Task: estimate the r²SCAN result for palladseite (Pd17Se15).
Answer: ħω_p 1.47 eV, rms Fermi velocity ⟨v_F²⟩^(1/2) 1.97 ×10⁵ m/s and electrical resistivity times electron MFP 52.6 ×10⁻¹⁶ Ω m²

Task: estimate the r²SCAN+U+rVV10 result for low-temperature CrI3.
Answer: V_zz at the Cr nucleus 0.191 ×10²¹ V/m², electric field gradient asymmetry η at the chromium nucleus 0.00, absolute value of the nuclear quadrupole coupling constant of chromium 0.693 MHz, highest pure quadrupole resonance frequency of chromium 0.346 MHz, V_zz at the I nucleus -42.1 ×10²¹ V/m² and electric field gradient asymmetry η at the iodine nucleus 0.26

Task: estimate the HSE06 result for orthorhombic Bi3NaO4I2 [Amm2].
Answer: computed minimum vertical gap between the valence and conduction bands 3.10 eV, computed SOC-corrected band gap 2.00 eV and computed minimum vertical band gap in the presence of SOC 2.25 eV

Q: What does r²SCAN shifted to the HSE06 gap give for monoclinic Y2GeS5 [P2_1/c]?
A: The long-wavelength refractive index is 2.59, the ε_∞ is 6.73, the n(589 nm) is 2.76, the birefringence in the long-wavelength limit is 0.123, the birefringence Δn at 589 nm is 0.154 and the Abbe number V_d is 12.

Task: estimate the r²SCAN+rVV10 result for rhombohedral bismuth indium selenide BiInSe2 [R3m].
Answer: number of electrons in occupied 6s states per Bi atom 2.0, occupied Bi 6s band center relative to the valence band maximum -10.91 eV, number of electrons in occupied 6p states per Bi atom 2.3, number of electrons in occupied 5s states per In atom 1.8, occupied In 5s band center relative to the valence band maximum -3.66 eV and number of electrons in occupied 5p states per In atom 1.1

Task: estimate the r²SCAN result for Zr6Fe2Ga [Immm].
Answer: magnetization M 0.0 Bohr magnetons per atom

Q: What does HSE06 give for monoclinic Ho4B6O15 [C2/c] (remark: 4f levels left out)?
A: The computed VBM–CBM gap is 7.3 eV.

Task: estimate the r²SCAN result for orthorhombic Mn-Fe-Co compound MnFeCo2 [Imm2].
Answer: DOS(E_F) 0.39 per eV per atom

Q: What does r²SCAN give for trigonal Mg-Hf-Pd compound MgHf2Pd3 [P-3m1]?
A: The unscreened Drude plasma energy is 4.16 eV, the smallest principal Drude plasma energy ħω_p is 4.05 eV, the lowest plasmon frequency is 12.29 eV, the localised surface plasmon Q factor (−ε_1/ε_2) for 633 nm light is 0.57, the solar absorptance of an opaque sample is 38 % and the T_lum (film thickness 10 nm) is 51 %.

Q: What does r²SCAN give for ZrTi5Ru4 [P4/mmm]?
A: The unscreened Drude plasma energy is 3.46 eV, the smallest principal Drude plasma energy ħω_p is 2.50 eV, the lowest plasmon frequency is 10.34 eV, the solar absorptance of an opaque sample is 42 %, the T_lum (film thickness 10 nm) is 12 % and the hyperbolic window width is 0.00 eV.

Q: What does r²SCAN give for rhombohedral La-Mg-Au-Zn compound LaMgAu4Zn2 [R-3m]?
A: The ρλ along the worst axis is 29.8 ×10⁻¹⁶ Ω m².

Q: What does r²SCAN give for the 193Ir Mössbauer spectrum of CoRh3Ir4 [C2/m]?
A: The average isomer shift relative to Ir metal is 0.51 mm/s.